Formula & Symmetry & Functional & Result \\
\hline
CuVTi & P4/nmm & r2SCAN meta-GGA & elastic constant (C11) 192 GPa; elastic constant (C12) 110 GPa; elastic constant (C13) 83.1 GPa; elastic constant (C33) 204 GPa; elastic constant (C44) 64.7 GPa; elastic constant (C66) 86.6 GPa \\
CuPd₆Co₂ & Fmmm & r2SCAN meta-GGA & elastic constant (C11) 223 GPa; elastic constant (C12) 156 GPa; elastic constant (C13) 149 GPa; elastic constant (C22) 201 GPa; elastic constant (C23) 156 GPa; elastic constant (C33) 225 GPa \\